Calculated properties

## Rh4Bi4Se3S (space group R3)
AM05 results
remark: doubtful: it includes the strain energy of another functional's geometry
formation energy referenced to the P213 phases of RhBiSe and RhBiS: 6.602 meV per atom

## LiIn3P2Se2 (space group P-4m2)
PBEsol results
remark: without LO-TO splitting
maximum zone-center phonon frequency (no LO-TO splitting): 354 1/cm